{"formula": "USbS", "sg": "P4/nmm", "case": "Pu substituting for U, 1 in 8", "xc": "HSE06", "cell spin magnetic moment [μB]": 25.71, "maximum site-projected spin moment [μB]": 4.735}
{"formula": "MnPdS2", "sg": "No. 166", "case": "(10-10) facet, film thickness 5.4 Å", "xc": "r²SCAN", "remark": "doubtful", "surface energy σ [J/m^2]": 0.46}
{"formula": "BiPSr2Zn", "sg": "No. 11", "case": "(010) facet, film thickness 6.7 Å", "xc": "PBEsol", "VBM depth below vacuum [eV]": 3.86}
{"formula": "AsIn4NP2", "sg": "No. 8", "case": "(010) facet, film thickness 10.1 Å", "xc": "SG4", "calculated smallest valence-to-conduction band gap at the same k-point [eV]": 0.599}
{"formula": "CCoPtY2", "sg": "No. 123", "case": "Co-site Cu, site fraction 1/6", "xc": "HSE12", "N(E) within ~0.4 eV of E_F [states/eV per atom]": 0.342}
{"formula": "Au3CuPd2", "sg": "No. 12", "case": "neutral Au-on-Pd antisite defect (site 3 of 3), periodic cell with 36 atoms", "xc": "HSEsol", "N(E) within ~0.4 eV of E_F [states/eV per atom]": 0.261}
{"formula": "HfSb2ScTi2", "sg": "No. 107", "case": "(100) facet, film thickness 3.9 Å", "xc": "HSE06", "N(E) within ~0.2 eV of E_F [states/eV per atom]": 0.769}
{"formula": "AgGa2Sc2", "sg": "No. 127", "case": "neutral interstitial H, 30 atoms per supercell, pure elements as reference", "xc": "HSE06", "remark": "doubtful: it includes the strain energy of another functional's geometry", "formation enthalpy [eV]": -0.37}
{"formula": "Ni3Si", "sg": "No. 221", "xc": "LDA", "N(E) within ~0.2 eV of E_F [states/eV per atom]": 0.546, "average electron speed at the Fermi level [10⁵ m/s]": 1.498}
{"formula": "CsCuF3", "sg": "I4/mcm", "case": "(100) surface, 12.9 Å film", "xc": "PBEsol", "surface energy σ [J/m^2]": 0.23}
{"formula": "Rh2In2Sn", "case": "(10-10) film, about 8 Å thick (on the ordered crystal's own axes)", "xc": "optB88-vdW", "N(E) within ~0.2 eV of E_F [states/eV per atom]": 0.557}
{"formula": "HfZr2Pt4Sb4", "sg": "Fmm2", "xc": "HSE06", "calculated largest eigenvalue gap in the neighborhood of the Fermi level [eV]": 1.356, "calculated HOMO-LUMO energy gap ΔE_HL [eV]": 1.356}
{"formula": "V6RhGa", "sg": "Pm-3", "case": "Ag substituting for Rh, 1 in 4", "xc": "HSEsol", "N(E) within ~0.4 eV of E_F [states/eV per atom]": 0.742}
{"formula": "Cd2S3SeZn2", "sg": "No. 160", "case": "(11-20) facet, film thickness 4.0 Å", "xc": "HISS", "calculated smallest valence-to-conduction band gap at the same k-point [eV]": 3.681}
{"formula": "C4Nb2SiTi", "sg": "No. 156", "xc": "r²SCAN", "length of lattice vector a [Å]": 3.339, "cell parameter along the c axis [Å]": 10.72}
{"formula": "In3Mg2Pd4", "sg": "No. 164", "case": "(11-20) facet, film thickness 4.5 Å", "xc": "PBEsol", "remark": "doubtful", "N(E) within ~0.2 eV of E_F [states/eV per atom]": 0.482}
{"formula": "double perovskite Ba2InO6Sb", "case": "In-site Ge, site fraction 1/4", "xc": "r²SCAN", "energy of substitution [eV]": 1.72}
{"formula": "Pd3Cd", "sg": "Pm-3m", "xc": "r²SCAN", "length of lattice vector a [Å]": 3.997, "calculated density [g/cm3]": 11.23, "mean nearest-neighbour (NN) spacing [Å]": 2.826, "mean Cd–neighbor distance (12 nearest neighbors) [Å]": 2.826}
{"formula": "Pb4S2SeTe", "sg": "Pmm2", "case": "Bi substituting for Te, 1 in 4", "xc": "HSE06", "calculated HOMO-LUMO energy gap ΔE_HL [eV]": 0.000}
{"formula": "Ta2V2C3", "sg": "C2/m", "case": "(001) surface, 5.0 Å film", "xc": "PBEsol", "electron work function [eV]": 4.02}
{"formula": "CoITe", "case": "neutral I vacancy defect in a sheet, 36 atoms per supercell, pure elements as reference", "xc": "HSE06", "remark": "doubtful: it includes the strain energy of another functional's geometry", "formation enthalpy [eV]": 1.90}
{"formula": "Fe2Ni3Pt4", "sg": "No. 12", "case": "neutral Ni vacancy defect (next to 4 Fe and 8 Pt), 36 atoms per supercell, pure elements as reference", "xc": "HSE06", "remark": "doubtful: it includes the strain energy of another functional's geometry", "formation enthalpy [eV]": 1.39}
{"formula": "Mo2V2W", "sg": "No. 166", "case": "(10-11) facet, film thickness 10.8 Å", "xc": "SCAN+rVV10", "remark": "doubtful: it includes the strain energy of another functional's geometry", "surface energy σ [J/m^2]": 3.69}
{"formula": "Ti3MnRh2", "sg": "P4/mmm", "case": "Zr substituting for Ti (14-fold site), 1 in 12", "xc": "HSE06", "energy of substitution [eV]": 0.54}